DFT results

DFT-PBEsol run on Ca6Pd2Ge (P-62m) finished: mean atomic volume = 26.7 Å^3/atom
PET-MAD-S 1.6 (machine-learned potential) run on SnTl₂FCl₅ (I4mm) finished: mean atomic volume = 27.0 Å^3/atom